First-principles data

According to r2SCAN+rVV10//rev-vdW-DF2, SiBrCH₃ on the (110) surface of molybdenum (remark: the same calculation in rev-vdW-DF2 missed its lab check; some starts fell apart, so it may be short-lived) has an E_f (vs. CH₄(g), SiH₄(g), HBr(g), H₂(g)) of -2.05 eV.